DFT-r2SCAN predicts that the (100) surface of Pd7CuP2 [I4/mmm] (5.8 Å film) (remark: doubtful) has a density of states within about 0.2 eV of the Fermi level of 0.364 states/eV per atom.
DFT-r2SCAN predicts that a neutral missing Ga atom in AgCu$_2$GaS$_4$ [Pmn2$_1$, orthorhombic] (32-atom cell) has a density of states within about 0.4 eV of the Fermi level of 0.659 states/eV per atom.
HSEsol predicts that P substituting for N (site 1 of 3) in Ta$_2$Nb$_4$CN$_5$ [P$\bar{6}$m2, hexagonal] (1 in 20) has a density of states within about 0.4 eV of the Fermi level of 0.221 states/eV per atom.
DFT-r2SCAN predicts that YSc$_3$O$_6$ [Pmn2$_1$, orthorhombic] has a bulk modulus of 139 GPa.
PBEsol+DMFT predicts that the (111) surface of WMo [Fd-3m] (3.6 Å film) has a largest lasting moment of a d shell in the paramagnet of 0.333 μB, a largest instantaneous moment of a d shell of 1.776 μB and a mass enhancement of the quasiparticles of 1.168.
HISS gives a (100)-oriented BaMg$_2$O$_3$ surface [Immm, orthorhombic] (3.5 Å film) (remark: doubtful: it includes the strain energy of another functional's geometry) a surface energy of 1.2 J/m2.
DFT-PBEsol predicts that a (001) film of Pd2Al (about 15 Å thick) has a work function of 4.9 eV.
r2SCAN+SOC gives Ba$_2$Pd$_4$AuGe$_3$ [P$\bar{4}$m2, tetragonal] a density of states within about 0.4 eV of the Fermi level of 0.498 states/eV per atom.
AM05 gives TiNiAl$_3$ [Cmcm, orthorhombic] (remark: doubtful: it includes the strain energy of another functional's geometry) an energy of formation of -0.3 eV/atom.
DFT-HSE06 gives F substituting for N (site 4 of 8) in ZnN6 [C2] (8.33% F) a lattice constant a of 11.14 Å, a lattice constant c of 7.277 Å, a mean distance from the doped site to its 2 nearest neighbours of 1.516 Å and a change in volume per atom of -0.428 %.
PET-OMat-S (machine-learned potential) predicts that a (110)-oriented LaGaSe$_2$ surface [Pmc2$_1$, orthorhombic] (10.2 Å film) has a surface energy of 0.6 J/m2.
PET-OMAD-S (machine-learned potential) predicts that a (010)-oriented WMoGe$_4$ surface [Cmmm, orthorhombic] (16.4 Å film) has a surface energy of 1.6 J/m2.
DFT-PBEsol predicts that a (001)-oriented ullmannite NiSbS surface (5.9 Å film) has a work function of 4.6 eV.
SG4 gives the (001) surface of Ta2Pt4Ni3 [C2/m] (7.5 Å film) a work function of 4.8 eV.
DFT (LDA) gives LiMn3Pt4Sn4 [P-43m] a net moment of 0.9 μB/atom.
DFT-HSE06 predicts that Na$_2$LaSbTe$_4$ [P2/m, monoclinic] has a volume of 33 Å³/atom.